DFT results

Q: What does PET-OMat-S+D3(BJ) (machine-learned potential) give for a two-dimensional (2D) nanosheet of BiSb<sub>3</sub>Se<sub>4</sub>Te<sub>2</sub> [Cm, monoclinic] (1 ML)?
A: The cleavage energy is 0.37 J/m².

Q: What does HSE06+D3 give for a sheet of RhBr3 [C2/m] (1 layer)?
A: The cleavage energy is 0.17 J/m².